[optB88-vdW//rev-vdW-DF2] reaction Ru(cymene)(chd)* + O* → Ru(cyclo[C(CH(CH2)(CH3))CHCHC(CH3)CHCH])(chd)* + OH* on Ru(10-15) precovered with 5.9 O per nm², 1.69 nm² cell, chd: 1,3-cyclohexadiene, cymene: p-cymene (remark: the same calculation in rev-vdW-DF2 missed its lab check on clean surfaces' barriers; the layer rearranges into a higher form than its reference, and a lower one may exist; an adsorbed state may be short-lived; it may split as it lands; the search may have missed a lower arrangement of the layer): activation energy relative to the separately adsorbed reactants = 1.35 eV